DFT results

Formula & Symmetry & Case & Theory & Remark & Result \\
\hline
TlCu$_4$Mg & F-43m, #216 & - & SG4 & - & bulk modulus 108 GPa \\
CuCa$_5$ & P4/mmm, #123 & - & PET-OMAD-S (machine-learned potential) & - & volume 33.7 Å³/atom \\
In2Ga3AsBi4 & R3m & on the lattice of In2Al3AsBi4 & HSE12s & - & calculated band gap 0.00 eV \\
CoCuS$_2$ & P2$_1$/m, #11 & - & r2SCANh & - & volume 16.1 Å³/atom \\
Pb$_8$S$_3$SeTe$_4$ & R-3m, #166 & - & r2SCAN & - & lattice constant a 8.881 Å; lattice constant c 21.72 Å; density 7.869 g/cm³; mean distance to the nearest neighbour 3.086 Å \\
SrMgNH & R3m & - & PBEsol & - & lowest optical phonon at the zone centre (negative if imaginary) 167.9 cm⁻¹; mean electronic relative permittivity 6.157; long-wavelength refractive index (mean over directions) 2.481 \\
Sn$_2$Ta$_3$Hf$_3$ & R32, #155 & - & r2SCAN & - & calculated band gap 0.00 eV \\
Sc5In3N8 & Pmmm & - & PBEsol & - & lowest optical phonon at the zone centre (negative if imaginary) 103.0 cm⁻¹ \\
In5GaP4Sb2 & C222 & +1% uniaxial strain along [010] & HSE06 & without LO-TO splitting & top optical phonon 331 cm-1 \\
AuKSe & Cmcm, #63 & - & HSE06 & - & energy of formation -0.82 eV/atom \\
SrSn2Te3 & P-3m1 & - & r2SCAN & - & lowest optical phonon at the zone centre (negative if imaginary) 23.91 cm⁻¹ \\
HfCu3S4 & P-43m & on the lattice of HfAg3S4 & PBEsol & without LO-TO splitting & top optical phonon 385 cm-1 \\
W2IrNi & Pmm2 & - & LDA & - & density of states within about 0.2 eV of the Fermi level 0.652 states/eV per atom; mean Fermi velocity 4.306 10⁵ m/s \\
M-fergusonite lutetium niobate & - & - & PET-MAD-S 1.6 (machine-learned potential) & without LO-TO splitting & top optical phonon 767 cm-1 \\
TiNb2 & I4/mmm & - & HSE06 & - & energy of formation 0.09 eV/atom \\
MoZrTa$_2$P$_4$ & Pmm2, #25 & - & SCAN & - & density of states within about 0.2 eV of the Fermi level 0.242 states/eV per atom \\
HgSnS$_2$ & P-3m1, #164 & - & r2SCAN & without LO-TO splitting & top optical phonon 347 cm-1 \\
ZnSi & P2$_1$/m, #11 & - & HSE06 & doubtful & mean Fermi velocity 8.056 10⁵ m/s \\
Zr$_2$N$_2$Se & P6$_3$/mmc, #194 & (0001) biaxial strain, ε$_∥$ = +1%, ε$_⊥$ = 0 & r2SCAN & - & lowest optical phonon at the zone centre (negative if imaginary) 68.81 cm⁻¹ \\
In$_2$CuPS$_2$ & I-4m2, #119 & - & HSE06 & - & mean electron mass 0.12 m_e \\
AlSc$_2$Y$_3$N$_6$ & C2/m, #12 & - & PBEsol & - & shear modulus (Hill average) 124.6 GPa; Young's modulus (Hill average) 305.5 GPa; Poisson's ratio (Hill average) 0.226; longitudinal speed of sound in a polycrystal 8.206 km/s; transverse speed of sound in a polycrystal 4.885 km/s \\
AlIn3NP2As & Pm & - & LDA & - & density of states within about 0.4 eV of the Fermi level 0.090 states/eV per atom; energy of mixing from Al4NP2As and In4NP2As in the Pm structure 51.16 meV/atom \\
PdSrF$_6$ & Fm-3m, #225 & under biaxial strain of +1% in the (001) plane & HSE06 & - & calculated band gap 4.50 eV \\
CsNaBr2 & R-3m & at 3 GPa & SG4 & without LO-TO splitting & top optical phonon 180 cm-1 \\
AlInPAs & Pmm2, #25 & - & GLLB-SC & - & calculated smallest direct gap 2.042 eV \\
SnCu$_5$Sb & P4/mmm, #123 & - & r2SCAN+SOC & - & density of states within about 0.2 eV of the Fermi level 0.266 states/eV per atom \\
BaSrAl4 & Imm2 & - & HSE06 & - & calculated band gap 0.00 eV \\
CaCd2Zn2S5 & R3m & - & optB88-vdW & - & hole mass (harmonic mean over directions) 0.495 m_e \\
Lu$_2$CaSbN & P4/mmm, #123 & - & PBEsol & - & density of states within about 0.2 eV of the Fermi level 0.737 states/eV per atom; shear modulus (Hill average) 46.36 GPa; Young's modulus (Hill average) 117.4 GPa; elastic constant C11 178.6 GPa; elastic constant C12 74.49 GPa; elastic constant C13 39.83 GPa \\
AgY4Ga3 & P4/mmm & - & PBEsol & - & phonon-limited resistivity at 300 K 46.0 μΩ cm \\
InPtNb & F-43m, #216 & - & PET-OMat-S (machine-learned potential) & - & bulk modulus 146 GPa \\
In$_2$Co$_2$LaB & P4/mmm, #123 & - & LDA & - & net moment 0.23 μB/atom \\